Simulation summary

r²SCAN run on indium gallium oxide (amorphous, 1 In per 2 Ga), O atom (of a hydroxyl; neighbours Ga at 1.94 Å (which has 4 O), In at 2.13 Å (6 O); H at 0.984 Å; 0.98 Å from the defect) at interstitial H (charge -1; as a hydroxyl; nearest metals Ga at 2.5 Å, In at 2.6 Å, Ga at 2.8 Å, In at 2.9 Å and Ga at 2.9 Å) (remark: not checked against measurements; a learned potential made the glass; metals trap two of the electrons, and in HSE06 such forms are almost never as stable as charge +1; includes a lasting rearrangement of the glass; without the cell's charged background, about 0.2 eV higher per unit of positive charge; with the core hole its sign may differ) finished: initial-state O 1s binding-energy shift (relative to its element's mean in the defect-free film) = 0.30 eV, initial-state O 1s binding-energy shift (relative to the same atom without the defect) = -0.26 eV
r²SCAN run on indium zinc oxide (amorphous, 1 In per 2 Zn), O atom (bonded to 4 Zn; 3.76 Å from the defect) at an O vacancy holding two H (charge +2; as one H on metal and a hydroxyl; the missing O was bonded to 1 In and 3 Zn; nearest metals Zn at 1.7 Å, In at 1.9 Å, Zn at 2.2 Å, Zn at 2.7 Å and In at 3.3 Å) (remark: not checked against measurements; a learned potential made the glass; without the cell's charged background, about 0.2 eV higher per unit of positive charge; with the core hole its sign may differ) finished: initial-state O 1s binding-energy shift (relative to its element's mean in the defect-free film) = -0.24 eV, initial-state O 1s binding-energy shift (relative to the same atom without the defect) = 0.02 eV
r²SCAN run on amorphous InGaZnO_x (In/Ga/Zn molar ratio 1/3/6), O atom (bonded to 1 Ga and 3 Zn; 3.88 Å from the defect) at an O vacancy holding one H (charge +1; as H on metal; the missing O was bonded to 4 Zn; nearest metals Zn at 1.8 Å, Zn at 2.1 Å, Zn at 2.7 Å, Zn at 2.8 Å and Ga at 3.5 Å) (remark: not checked against measurements; a learned potential made the glass; without the cell's charged background, about 0.2 eV higher per unit of positive charge; with the core hole its sign may differ) finished: initial-state O 1s binding-energy shift (relative to its element's mean in the defect-free film) = 0.41 eV, initial-state O 1s binding-energy shift (relative to the same atom without the defect) = 0.02 eV
r²SCAN run on amorphous InGaZnO_x (In/Ga/Zn molar ratio 3/2/1), O atom (neighbours Ga at 1.90 Å (which has 5 O), Zn at 1.93 Å (4 O), Zn at 1.97 Å (5 O), In at 2.64 Å (5 O); 2.66 Å from the defect) at an O vacancy (charge +2; the missing O was bonded to 2 In, 1 Ga and 1 Zn; nearest metals In at 2.4 Å, In at 2.5 Å, Ga at 2.6 Å, Zn at 2.9 Å and Zn at 3.0 Å) (remark: not checked against measurements; a learned potential made the glass; without the cell's charged background, about 0.2 eV higher per unit of positive charge; with the core hole its sign may differ) finished: initial-state O 1s binding-energy shift (relative to its element's mean in the defect-free film) = 0.18 eV, initial-state O 1s binding-energy shift (relative to the same atom without the defect) = 0.41 eV